With hybrid DFT (HSE06), we obtain for In on Mg's site in MgZnSe2 (P-4m2) (an ordered alloy) a nearest-neighbour distance dNN of In (neighbour: Se), charge +1 of 2.57 Å and a Δr(In) from the lattice site, q = +1 of 0.00 Å.